{"compound": "TiAsCl", "space_group": "P3m1", "method": "LDA", "remark": "doubtful", "mean electron mass [m_e]": 4.00}
{"compound": "InGaAl2N4", "space_group": "Pm", "system": "-1% biaxial strain in the (001) plane", "method": "WC", "mean electron mass [m_e]": 0.21}
{"compound": "Sn2HfS3Se3", "space_group": "Cm", "method": "GLLB-SC", "mean electron mass [m_e]": 0.75}
{"compound": "ScCu2InO4", "space_group": "P-3m1", "system": "-1% uniaxial strain along [1-100]", "method": "PBE", "mean electron mass [m_e]": 0.48}
{"compound": "ordered Mg0.25Zn0.75O", "space_group": "Pmm2", "method": "r2SCAN", "mean electron mass [m_e]": 0.25}
{"compound": "gallium aluminum arsenide Ga2AlAs3", "space_group": "P3m1", "method": "PBEsol", "mean electron mass [m_e]": 0.05}
{"compound": "lithium tantalum oxide Li7TaO6", "space_group": "R3", "system": "on the lattice of Li7BiO6", "method": "PBEsol", "remark": "doubtful", "mean electron mass [m_e]": 2.23}
{"compound": "Ca2ZrSnO6", "space_group": "Amm2", "method": "RPBE", "mean electron mass [m_e]": 0.52}
{"compound": "SrBaNF", "space_group": "R3m", "method": "PBEsol", "mean electron mass [m_e]": 0.64}
{"compound": "chalcopyrite MgSiP2", "space_group": "I-42d", "system": "+3% biaxial strain in the (001) plane, other dimensions held", "method": "mBJ", "mean electron mass [m_e]": 0.40}
{"compound": "Zn4GeSiO8", "space_group": "I-4", "system": "+1% uniaxial strain along [110]", "method": "PBE", "mean electron mass [m_e]": 0.29}
{"compound": "NaBaHfBiO6", "space_group": "F-43m", "system": "-1.5% uniaxial strain along [110]", "method": "PBE", "remark": "doubtful", "mean electron mass [m_e]": 0.35}
{"compound": "sodium lanthanum titanium oxide NaLaTi2O6", "space_group": "Pmm2", "system": "at 7.5 GPa", "method": "r2SCAN", "remark": "doubtful", "mean electron mass [m_e]": 0.62}
{"compound": "Zr2Pb4Sb2O13", "space_group": "Imm2", "system": "at 6 GPa", "method": "PBE", "mean electron mass [m_e]": 0.35}
{"compound": "aluminum oxide Al2O3", "space_group": "R-3", "method": "PBEsol", "mean electron mass [m_e]": 0.38}
{"compound": "K2CuSb", "space_group": "Cmcm", "system": "+2% biaxial strain in the (001) plane, other dimensions held", "method": "PBE", "mean electron mass [m_e]": 0.24}
{"compound": "ordered Mg0.2Zn0.8Te", "space_group": "R3m", "method": "PBEsol", "mean electron mass [m_e]": 0.09}
{"compound": "sodium lanthanum hafnium oxide NaLaHf2O6", "space_group": "I-42m", "method": "LDA", "mean electron mass [m_e]": 1.18}
{"compound": "ordered Ga1.5Al0.5O3", "space_group": "R3", "system": "+3.6% uniaxial strain along [11-20], other dimensions held", "method": "PBEsol", "mean electron mass [m_e]": 0.25}
{"compound": "In5BN6", "space_group": "R3", "method": "WC", "remark": "doubtful: the gap is so narrow that the bands may be inverted", "mean electron mass [m_e]": 0.04}
{"compound": "lead hafnium titanium oxide Pb3HfTi2O9", "space_group": "Cmmm", "method": "PBEsol", "mean electron mass [m_e]": 0.71}
{"compound": "ordered Ba0.5Ca0.5F2", "space_group": "R-3m", "method": "PBE", "mean electron mass [m_e]": 0.53}
{"compound": "ordered In0.125Ga0.875Se0.875S0.125", "space_group": "P3m1", "system": "+2.25% shear strain between [1-100] and [0001]", "method": "PBE+D3(BJ)", "mean electron mass [m_e]": 0.12}
{"compound": "GaB5N6", "space_group": "P-62m", "system": "-1.6% biaxial strain in the (11-20) plane", "method": "r2SCAN+D3(BJ)", "remark": "doubtful", "mean electron mass [m_e]": 0.70}
{"compound": "Hg2BaSi2S7", "space_group": "Pc", "method": "PBEsol", "mean electron mass [m_e]": 0.42}
{"compound": "ordered Ge0.25Sn0.75O2", "space_group": "P312", "method": "SCAN", "mean electron mass [m_e]": 0.46}
{"compound": "ordered SrHf0.5Zr0.5O3", "space_group": "I4/m", "system": "+0.8% biaxial strain in the (001) plane", "method": "PBEsol", "mean electron mass [m_e]": 0.65}
{"compound": "ScSb5O12", "space_group": "R-3m", "method": "PBEsol", "mean electron mass [m_e]": 0.92}
{"compound": "Ta2O5", "space_group": "Cmmm", "system": "-0.5% biaxial strain in the (100) plane", "method": "r2SCAN", "remark": "doubtful", "mean electron mass [m_e]": 0.42}
{"compound": "demicheleite-(I) (BiSI)", "space_group": "Pnma", "method": "PBEsol+D3", "mean electron mass [m_e]": 0.27}
{"compound": "CsRbTeI6", "space_group": "F-43m", "system": "+3% uniaxial strain along [001]", "method": "LDA", "mean electron mass [m_e]": 0.20}
{"compound": "Sr2ZrTiO6", "space_group": "Amm2", "system": "at 2 GPa", "method": "PBEsol", "remark": "doubtful", "mean electron mass [m_e]": 2.54}